According to r2SCAN+rVV10, PdAs3 in Im-3 has a main component V_zz of the arsenic EFG tensor of 8.08 10²¹ V/m², an asymmetry parameter of the electric field gradient at the arsenic site of 0.89, a ⁷⁵As NQR frequency of 34.2 MHz and a C_Q(⁷⁵As) of 60.7 MHz.
At the r2SCAN+rVV10 level, RbAsS2 in C2/c shows a main component V_zz of the arsenic EFG tensor of -17.56 10²¹ V/m², an asymmetry parameter of the electric field gradient at the arsenic site of 0.84, a ⁷⁵As NQR frequency of 73.4 MHz and a C_Q(⁷⁵As) of 132.0 MHz.